optB88-vdW predicts that a thin (001)-oriented layer of AlAs (aluminum arsenide) (thickness ~8 Å, Ga replacing the outermost Al atoms) has a work function of 5.0 eV. DFT (PBE) gives the (111) Mo<sub>3</sub>Ni surface in #221 (4.4 Å slab) a work function of 4.5 eV.